Calculated properties

amorphous Si3N4 with 4.3 NH2 and 4.3 NH per nm², carrying the product of Ru(dmbd)(CO)3 → Ru(dmbd)(CO)2* + CO, reaction Ru(dmbd)(CO)2* + H2 → Ru(dmbd)(CO)(H2)* + CO (with the co-reactant's H-H bond parted), 1.16 nm² surface unit cell, gas-phase pressure of 10 Pa by transition-state theory on optB88-vdW//r2SCAN+rVV10 (remark: not checked against measurements; its edge-sharing tetrahedra may be unusually reactive; one patch of a glass that a learned potential made; the ligand could probably leave far faster unaided; the slab has a lower form; with estimated vibrations) => lg(k/s⁻¹) for the reaction starting from the adsorbed state, 250 °C -9.1
polar dissociation of an isolated HfCl$_4$(PH$_3$) molecule to HfCl$_4$⁻ and PH$_3$⁺ by electron impact by r2SCAN-D4//ωB97X-D3(BJ) (remark: not checked against measurements) => reaction threshold energy from thermochemistry at 0 K 8.94 eV
reaction Ti(CH3NCH2)(N(CH3)2)Cl2* → Ti(N(CH3)2)Cl2* + CH3NCH2* on Si/Ti-terminated C54-TiSi2(131) (axes a < b < c) by RPBE//rev-vdW-DF2 => activation barrier relative to the adsorbed reactant 0.22 eV
gaseous CHClBr, name: bromochloromethyl radical by ωB97M-V//ωB97X-D3(BJ) (remark: not checked against measurements) => vertical ionization potential 8.40 eV, vertical electron affinity 0.51 eV, electron affinity (adiabatic) 1.53 eV, vertical detachment energy (VDE) of the anion 2.65 eV
Al in place of Ga at the 180° domain wall on (10-10) in wurtzite GaN, the zigzag inversion boundary IDB*, charge 0, one defect per 99 Å² of wall by LDA on r2SCAN+rVV10 geometries (remark: not checked against measurements) => domain-wall binding energy of the defect (positive = bound) 0.053 eV, absolute difference in defect energy between the two domains 0.000 eV
gaseous WF2(NH2), name: amidodifluorotungsten by ωB97M-V without VV10//ωB97X-D3(BJ) (remark: not checked against measurements; a ground state's spin is unsure) => isotropic static electronic polarizability 8.40 Å³
the reaction MoOF4* + Si(CH3)3* → MoOF3* + SiF(CH3)3* on Mo(110) by RPBE//rev-vdW-DF2 (remark: only an estimate, as no saddle converged) => energy barrier measured from the isolated adsorbed reactants 0.58 eV
CuAl2 (I4/mcm), randomly placed interstitial H atoms, 6.2 per 100 lattice sites by DFT-PBEsol => RMS atomic displacement from lattice sites 0.12 Å, largest principal strain against the perfect crystal at equal volume (in any cell, uncertain by up to 2 points) 1.8 %, average number of Al neighbors per interstitial atom 2
heavily bromine-doped ZnO (P63mc, 6.25% of the oxygen replaced, 2.6×10²¹ dopant atoms/cm³), neutral dopants arranged periodically, cell fixed to the undoped r2SCAN cell by DFT (r2SCAN) (remark: not checked against measurements) => mean stress-free linear lattice strain 1.711 %, fractional change in the c lattice constant if the supercell were relaxed 2.137 %, stress-free strain perpendicular to c 1.499 %, linear lattice dilation per unit dopant density 6.47 Å³, computed bandgap variation arising from impurity-induced lattice strain alone -0.084 eV
amorphous In-Zn-O with In:Zn = 1:3, Zn atom (bonded to 5 O at 1.97 to 2.17 Å), sample 1, generated by quenching, no defect introduced by HSE06 on r2SCAN geometries (remark: such values missed their lab check; a learned potential made the glass) => zinc-67 quadrupolar coupling C_Q 14.0 MHz
gas-phase reaction BiH2(vinyl) → BiH2 + vinyl by ωB97M(2)//PBE0-D3(BJ) (remark: not checked against measurements) => bond strength as the dissociation enthalpy at T = 298 K 239.5 kJ mol⁻¹
Co (Fm$\bar{3}$m), interstitial oxygen, ferromagnetic, p(O$_2$) = 1 bar, assuming no compound formation by PBEsol on rescaled RPBE geometries (remark: the same calculation in RPBE missed its lab check on heats of solution; beyond the dilute limit, so only a formal value) => base-10 logarithm of the solid solubility of oxygen at 100 °C in atoms per matrix atom 0.9, base-10 logarithm of the solid solubility of oxygen at 400 °C in atoms per matrix atom -1.6